Calculated properties

With PBEsol on HSE06 geometries, we obtain for F on O's site next to interstitial H in θ-Al2O3 (C2/m) (charge +1, spin 1/2, on the O site with 3 Al at a mean 1.83 Å, about C1 symmetry, nucleus: Al with 3 O at 1.73 to 1.77 Å, 1 F at 1.86 Å and 1 H at 1.98 Å, 1.98 Å from the atom with the most spin) (remark: this charge is never the stable one) a quadrupole coupling constant C$_Q$(²⁷Al) of 13.4 MHz and an integrated spin magnetization in the atom's Voronoi volume of 0.049 electrons.

Calculations on the tantalum–lanthanum complex (Ta$_{\mathrm{Hf}}$–La$_{\mathrm{Zr}}$) in HfZrO$_4$ (Pc) (atomically ordered alloy, global-minimum geometry for each charge state q) with HSE (remark: the supercell may bias an open shell's anisotropy; not checked against measurements) yield a lowest principal value of the force dipole tensor at defect charge q = -1, Fermi level at the top of the valence band (positive when it dilates the crystal) of 10.8 eV, an intermediate principal component of the defect elastic dipole in charge state -1, Fermi energy at the valence-band maximum, positive for a defect that expands the host of 17.0 eV and a largest eigenvalue of the defect force-dipole tensor at charge -1, with the Fermi level at the valence band edge (positive when the defect expands the lattice) of 22.1 eV.

With DLPNO-CCSD(T)/CBS//B3LYP-D4 plus ωB97M-V/SMD solvation, we obtain for Si–N bond cleavage in SiF$_3$-NHCH$_3$ (a cluster model of SiCN) by HF together with H$_3$O⁺ in aqueous solution (3 additional explicit water molecules, 1 M preassociated etchant, associative pathway) (remark: this method missed its lab check; the change with temperature is unreliable; ωB97M-V's Si-N barriers are far below those from measured etch rates) a decadic logarithm of the Eyring–Polanyi rate per bond in s⁻¹ at 80 °C with the pre-formed etchant complex at 1 mol dm⁻³ of 1.6.

Calculations on a near-interface sulfur vacancy in the hBN/monolayer MoS$_2$ heterostructure (depth 1.5 Å in the MoS$_2$ monolayer from interface 2, 3 Mo neighbours) with HSE06+D3(BJ) (remark: one site in one model; one charge is only metastable; includes a wider rearrangement of the stack; not converged with the cell's size; a broken-symmetry spin state; this method missed its lab check) yield a mass-weighted atomic displacement on charge capture or emission, ΔQ (-1/-2) of 1.3 amu^½ Å.

Calculations on an isolated Rh atom dissolved in a-SiO$_2$ (OH:Si = 1:6) (most stable site in each amorphous cell, cell-averaged) with PBEsol on r²SCAN geometries (remark: not checked against measurements; the glass is a bond-switching model) yield a (+2/+1) thermodynamic transition level above the valence band edge of 1.01 eV, a (+1/0) thermodynamic transition level above the valence band edge of 2.40 eV and a (0/-1) thermodynamic transition level above the valence band edge of 3.59 eV.

Calculations on substitutional N on an O site with added H near the amorphous HfO$_2$/amorphous InGa$_3$Zn$_2$O$_8$ interface (0.6 Å from interface 1 on the amorphous InGa$_3$Zn$_2$O$_8$ side) with TASK (remark: one site in one model; a metastable level in HSE06; the glass itself may hold the carrier; the passivant doesn't stay bonded at the defect; the same calculation in HSE06 missed its lab check) yield a +1/0 trap level above the valence band edge of amorphous InGa$_3$Zn$_2$O$_8$ of 0.22 eV.

With HSE, we obtain for a substitutional rhodium dopant (Rh$_{\mathrm{C}}$) in cubic diamond (C) (charge 0, spin 1/2, about C3v symmetry, nucleus: C with 3 C at 1.48 to 1.52 Å and 1 Rh at 1.83 Å, 3.09 Å from the atom with the most spin, mean of 3 alike) a smallest-magnitude principal value of the ¹³C hyperfine tensor of -2.54 MHz, an A(¹³C) principal value (second largest in magnitude) of -3.36 MHz, a principal ¹³C hyperfine coupling constant of largest magnitude of 5.67 MHz and a core-polarization contribution to the ¹³C isotropic hyperfine coupling constant of -2.26 MHz.

Calculations on a single Fe atom adsorbed at the B step edge (triangular microfacet) of Ag(111) with transition-state theory on r²SCAN+rVV10 (remark: this method missed its lab check on barriers) yield a k$_{hop}$,down per path (T = 25 °C) of 7300 s⁻¹, a k$_{hop}$,down per path (T = 100 °C) of 380000 s⁻¹, a k$_{hop}$,down per path (T = 250 °C) of 3.5e+07 s⁻¹ and a k$_{hop}$,down per path (T = 400 °C) of 4.2e+08 s⁻¹.

With harmonic transition-state theory on rev-vdW-DF2, we obtain for the reaction Ru(cymene)* + O* → Ru(cyclo[C(CH(CH3)2)CHCHC(CH2)CHCH])* + OH* on Ru(0001) (cymene: p-cymene) (remark: this method missed its lab check on barriers; an adsorbate's ring lies on the surface, and has nearly left its metal; no saddle, and the path may rise further) a log10 of the reverse rate constant in s⁻¹ at 300 °C, per site at unit coverages of 2.1.

Calculations on the elementary reaction SiH$_3$SiH* → SiH$_3$* + SiH* on the Sc–Si termination of ScSi(010) (indices for a cell with c < a < b) with RPBE//rev-vdW-DF2 (remark: the saddle has no imaginary mode on a rigid slab) yield an intrinsic activation energy of the surface step, from the adsorbed reactant of 0.37 eV.

Calculations on an ordered monolayer of the carboxylic acid C7H6O2 (R-COOH → RCOO* + H*, R = phenyl, H* on a surface anion) on adsorbate-free wurtzite-structure ZnO(10-10) (molecular coverage 3.98 nm⁻², 2 per periodic cell) with optB88-vdW on rev-vdW-DF2 geometries (remark: not checked against measurements) yield a per-molecule reaction energy ΔE$_r$ (from the uncoated surface and gaseous reactant, ΔE$_r$ < 0 favorable) of -2.63 eV.

With CCSD(T)//ωB97X-D3(BJ), we obtain for the gas-phase dissociative electron attachment e⁻ + Sn(allyl)2 → Sn(allyl) + allyl⁻ (remark: not checked against measurements) a thermodynamic threshold energy at 0 K of 1.41 eV.

With r²SCAN, we obtain for an O atom (bonded to 1 In and 2 Zn; to 2 In and 2 Zn without the defect; 2.91 Å from the defect) at an O vacancy (charge +2; the missing O was bonded to 3 In; nearest metals In at 2.0 Å, In at 2.3 Å, Zn at 3.3 Å, In at 3.3 Å and In at 3.6 Å) in amorphous ternary oxide containing indium and zinc in a mole ratio of 2 to 1 (remark: such values missed their lab check; a learned potential made the glass; the structure isn't a minimum in HSE06; includes a lasting rearrangement of the glass) an electric quadrupole coupling constant C_Q of the O-17 nucleus of 4.55 MHz and an asymmetry parameter η of the electric field gradient tensor of 0.62.

With HSE06+D3(BJ)//r²SCAN+rVV10, we obtain for a cluster of 4 bismuth atoms on the otherwise adsorbate-free (110) face of rutile TiO$_2$ (most stable configuration found, no reaction with the surface) (remark: the same calculation in r2SCAN+rVV10 missed its lab check; depends on the slab's thickness) a −E$_{form}$ per atom of the adsorbed cluster, relative to isolated adatoms (positive = stable) of 1.28 eV, a binding energy per atom relative to free atoms (positive = bound) of 2.45 eV and a reaction energy for dissociation into adsorbed fragments of 2 and 2 atoms of 2.12 eV.

Calculations on Ti on Al's site next to interstitial H in wurtzite AlN (P63mc) (charge -1, spin 1/2, about Cs symmetry, nucleus: Al with 4 N at 1.85 to 1.91 Å, 3.25 Å from the atom with the most spin, mean of 2 alike) with PBEsol on HSE06 geometries (remark: the isotropic part lacks core polarization) yield an isotropic ²⁷Al HFCC of 3.15 MHz and a ²⁷Al anisotropic hyperfine constant b (A∥ = a + 2b) of 0.55 MHz.

With rev-vdW-DF2, we obtain for dissociation of HF* into F* and H* on the Al-terminated ZrAl$_3$(110) surface of the D0₂₃ phase (remark: not checked against measurements) an energy change of the surface reaction, each species adsorbed on its own of -1.88 eV.

With HSE, we obtain for silicon-site silver (Ag$_{\mathrm{Si}}$) in alpha-quartz SiO$_2$ (P3$_2$21) (total magnetic moment 1 μB for q = 0 and 0 μB for q = -1) (remark: a lower electronic state was found; such values missed their lab check) a structural relaxation energy of the q = 0 state from the atomic positions of the q = -1 state of 1.10 eV, a S (q = 0, from the q = -1 geometry) of 54, an energy of the effective phonon mode at charge 0, 1D configuration coordinate for the 0/-1 transition of 15 meV, a structural relaxation energy of the q = -1 state from the atomic positions of the q = 0 state of 1.06 eV, a S (q = -1, from the q = 0 geometry) of 41 and an energy of the effective phonon mode at charge -1, 1D configuration coordinate for the 0/-1 transition of 19 meV.

With r²SCAN+rVV10, we obtain for antipolar orthorhombic (Pbca) ZrO2 with uncompensated vacancies on 1.56% of the O sites (clamped to the polar phase's (001) plane at -2% biaxial strain, in its own lowest orientation, Zr32O63 cell) a mean atomic charge of Zr from Bader analysis of 2.65 e and a mean atomic charge of O from Bader analysis of -1.35 e.

Calculations on cubic BN (F-43m) doped with Si on 3.12% of the N sites (2.7×10²¹ cm⁻³) (periodic impurity array (q = 0), undoped r2SCAN latt. params., site sym. 3m, w/o SOC) with HSE06 on r²SCAN geometries (remark: not checked against measurements; another form is close in energy, and other methods may prefer it) yield a shift of the valence band maximum on doping, referenced to the host atomic cores of -0.426 eV, a spectral weight retained by the valence band edge of 69 %, a percentage contribution of silicon to the valence band maximum (VBM) of 2.7 %, a valence band edge spin splitting (minority minus majority) of 0.072 eV, a CBM energy of the doped crystal relative to the pristine CBM, after alignment at the host cores of -0.008 eV and a conduction-band-edge spectral weight after doping of 96 %.

Calculations on Sc-site Zn at the [001] symmetric tilt Σ5 (310) boundary in the L1₂ intermetallic Al$_3$Sc (A = 1.06 nm² per solute) with RPBE (remark: not checked against measurements) yield a Δ(2γ_int) per solute atom in the Rice-Wang model, solute at its most stable site on either fracture surface (negative = embrittling) of -0.51 eV.

Calculations on interstitial H at the single Shockley stacking fault (4,2) on (0001) in hexagonal SiC (P6$_3$mc) (6H stacking, Zhdanov indices ordered towards the Si face, total charge +1 e) with PBEsol on r²SCAN geometries (remark: not checked against measurements) yield a guest–fault segregation energy from the favourable side of the polar fault, lowest site near its centre, negative if bound of 0.000 eV.

With ωB97X-D3(BJ), we obtain for the gas-phase ligand-exchange TS for SiBr$_4$ + SiCl$_4$ → SiBr$_3$Cl + SiBrCl$_3$ (reaction path with spin multiplicity 1) a forming Si–Br bond length of 2.37 Å and a Mayer bond order of the incipient Si···Br bond of 0.79.

Calculations on the reaction Al(N(CH3)2)3* + Ni(tmeda)Cl2* → Al(N(CH3)2)3Cl* + Ni(tmeda)Cl* on Al-terminated NiAl(100) (tmeda: tetramethylethylenediamine) with rev-vdW-DF2 (remark: this method missed its lab check; a much lower path may exist) yield an E$_{TS}$ − E$_{IS}$, with the reactants adsorbed separately as the initial state of 2.23 eV.

With harmonic transition-state theory on rev-vdW-DF2, we obtain for *CH$_3$CH$_2$OH → *CH$_3$CHOH + *H on PF$_3$*-precovered Ir(111), 2.9 PF$_3$* nm⁻² (periodic surface cell of 1.03 square nanometres) (remark: this method missed its lab check on clean surfaces' barriers; any barrier to entering the layer is left out) a log10 of the unblocked reaction probability per gas-surface encounter at 300 °C (no blocking by the layer) of -1.6.

Calculations on layered hexagonal GaN co-doped with 4.17 cat% Be and 4.17 cat% Ti, held flat (unstressed, disorder represented by a single Ga$_{44}$Be$_2$Ti$_2$N$_{48}$ quasirandom cell) with r²SCAN+rVV10 yield an effective coordination number (ECN) of N of 3.4 and an average length of bonds to N of 1.921 Å.

Calculations on an O atom (bonded to 1 In, 2 Ga and 1 Zn; 2.28 Å from the defect) at an O vacancy holding one H (charge +1; as H on metal; the missing O was bonded to 1 In, 2 Ga and 1 Zn; nearest metals Ga at 1.8 Å, In at 2.0 Å, Ga at 2.6 Å, Zn at 3.1 Å and Ga at 3.2 Å) in amorphous In-Ga-Zn oxide (In:Ga:Zn = 3:2:1) with HSE06 on r²SCAN geometries (remark: such values missed their lab check; a learned potential made the glass) yield an electric quadrupole coupling constant C_Q of the O-17 nucleus of 2.11 MHz.

With PW6B95-D3(BJ)//ωB97X-D3(BJ), we obtain for the entrance-channel complex of the protolysis RuCl₄(g) + (CH₃)₃CNH₂(g) → Ru((CH₃)₃CNH)Cl₃(g) + HCl(g) (singlet) (remark: not checked against measurements; a ground state's spin is unsure; spin-contaminated) a ΔH_298 with respect to the isolated reactants of -105.4 kJ/mol.

Calculations on a hydrogen interstitial defect (H$_{\mathrm{i}}$) in wurtzite BeO (P6$_3$mc) (net magnetization 0 μB (q = +1), 1 μB (q = 0), metastable geometry for q = +1) with r²SCAN (remark: one charge is never the lowest (negative U); such energies were too low in their lab check) yield a vertical electron photoionization energy of the defect in charge state 0 of 7.43 eV and an E$_{em}$ for hole capture at q = 0 (vertical, if radiative) of 1.13 eV.

With ωB97X-D3(BJ), we obtain for the TS of the ligand exchange WO₂Cl₂(g) + SiH(CH₃)₃(g) → WH(O)₂Cl(g) + SiCl(CH₃)₃(g) (singlet path) a forming Si–Cl bond length of 2.49 Å and a Mayer bond order of the incipient Si···Cl bond of 0.49.

With PBE0-D3(BJ)//ωB97X-D3(BJ), we obtain for gaseous FeCpMe(CO)2 (name: dicarbonyl(cyclopentadienyl)(methyl)iron) (remark: not checked against measurements; the double hybrid and the other functionals disagree) an EA_adiab of 0.32 eV.

With r²SCAN, we obtain for the yttrium–lutetium complex (Y$_{\mathrm{Hf}}$–Lu$_{\mathrm{Hf}}$) in monoclinic HfO$_2$ (in the q = 0 charge state) a Bader charge of one O atom 1.3 Å from the defect center of -1.39 e, a Bader charge of one O atom 1.9 Å from the defect center of -0.73 e, a Bader charge of one O atom 2.5 Å from the defect center of -1.33 e, a Bader charge of one O atom 2.8 Å from the defect center of -1.36 e, a Bader charge of one O atom 2.9 Å from the defect center of -1.36 e and a Bader charge of one O atom 3.0 Å from the defect center of -1.37 e.

With r²SCAN, we obtain for an iron interstitial defect (Fe$_{\mathrm{i}}$) in tetragonal InAlP$_2$ (P-4m2) (remark: a lower state may be missing) a m$_{loc}$(Fe), q = +1, PAW-sphere projection of 2.67 μ_B and a m$_{loc}$(Fe), q = 0, PAW-sphere projection of 2.07 μ_B.